First-principles data

Q: What does r2SCAN meta-GGA give for LaPtSi [I41md]?
A: The volume per atom is 22.2 Å3/atom.